{"formula": "Li4PbO4", "sg": "C2", "xc": "DFT-r2SCAN", "theoretical band gap [eV]": 1.96}
{"formula": "Li6YAlO6", "sg": "R3", "xc": "DFT-HSE06", "theoretical band gap [eV]": 6.29}
{"formula": "NaMgSb", "sg": "P4/nmm", "xc": "DFT-r2SCAN", "theoretical band gap [eV]": 1.50}
{"formula": "NbTcAl", "sg": "Cmcm", "xc": "DFT-r2SCAN", "theoretical band gap [eV]": 0.00}
{"formula": "AlOF", "sg": "Pnma", "xc": "DFT-HSE06", "theoretical band gap [eV]": 7.28}
{"formula": "CsAlTiO4", "sg": "F-43m", "xc": "DFT-r2SCAN", "theoretical band gap [eV]": 4.98}
{"formula": "Rb2NaSbBr6", "sg": "Fm-3m", "xc": "HSEsol", "theoretical band gap [eV]": 3.11}
{"formula": "BaHgO2", "sg": "P-6m2", "xc": "DFT-r2SCAN", "theoretical band gap [eV]": 2.74}
{"formula": "CsKZrF6", "sg": "F-43m", "xc": "DFT-HSE06", "theoretical band gap [eV]": 9.30}
{"formula": "K3HS2O8", "sg": "C2/c", "xc": "GW (G₀W₀@r²SCAN)", "theoretical band gap [eV]": 9.47}
{"formula": "LiLa2OsO6", "sg": "R-3", "xc": "DFT-r2SCAN", "theoretical band gap [eV]": 1.17}
{"formula": "Hg11Ga4P4Cl16", "sg": "C2/m", "xc": "DFT-HSE06", "theoretical band gap [eV]": 2.73}
{"formula": "RbFe2OF5", "sg": "I4_1md", "xc": "r²SCAN+U", "theoretical band gap [eV]": 3.07}
{"formula": "FeBe", "sg": "P63/mmc", "xc": "DFT-PBE", "theoretical band gap [eV]": 0.00}
{"formula": "Se3I2Br2", "sg": "C2/m", "xc": "r²SCAN+rVV10", "theoretical band gap [eV]": 1.14}
{"formula": "TlYI4", "sg": "P-62m", "xc": "DFT-r2SCAN", "theoretical band gap [eV]": 2.79}